First-principles data

compound, method, stretched N-H bond length in the TS geometry (bond breaking) [Å], "abs(ν_imag) at the TS, rigid slab [cm^-1]", transition-state net Bader charge of the adsorbate [e], ZPE(TS) − ZPE(reactant state) [eV]
reaction Mo((CH3)3CN)2(N(CH3)2)(NH)* → Mo((CH3)3CN)2(N(CH3)2)N* + H* on Mo/N-terminated β-Mo2N(001), rev-vdW-DF2, 1.46, 1408, -1.75, -0.17